## amorphous InGaZnO4 (cooled at 270 K/ps), O atom (of a hydroxyl; neighbours In at 2.10 Å (which has 5 O), Zn at 2.14 Å (4 O), Zn at 2.23 Å (4 O); H at 0.975 Å; 0.97 Å from the defect) at interstitial H (charge +1; as a hydroxyl; nearest metals Zn at 2.3 Å, Zn at 2.6 Å, In at 2.7 Å, Ga at 2.7 Å and Zn at 2.7 Å)
LAK with a full core hole on r2SCAN geometries results
remark: such values missed their lab check; a learned potential made the glass
O K-edge onset energy relative to that of the same atom in the defect-free cell: 1.72 eV
O K-edge absorption centroid shift relative to the same atom without the defect: 0.49 eV